formula	symmetry	case	method	work function [eV]
orthorhombic ScFeB₄	#55	(211) face, no spin	r2SCAN	4.53